DFT results

Within DFT-LDA, the (010) surface of RuIrCo₄ (Amm2, no. 38) (5.2 Å slab) is found to have a density of states within about 0.2 eV of the Fermi level of 1.524 states/eV per atom, a spin polarisation near the Fermi level of -23.44 % and a largest spin moment on one atom of 1.747 μB.
Within DFT (PBEsol), the (112̄0) surface of Ru₄RhNi (P3m1, no. 156) (5.3 Å slab) is found to have a density of states within about 0.2 eV of the Fermi level of 1.625 states/eV per atom, a spin polarisation near the Fermi level of -0.30 % and a largest spin moment on one atom of 0.643 μB.
The (100) surface of LaIrRhAs₂ (P4/nmm, no. 129) (6.5 Å slab) was studied in rev-vdW-DF2, where its density of states within about 0.2 eV of the Fermi level equals 0.731 states/eV per atom.
Within AM05, the (110) surface of Sr3Mg2 (P4/mmm) (11.8 Å film) is found to have a density of states within about 0.2 eV of the Fermi level of 0.870 states/eV per atom.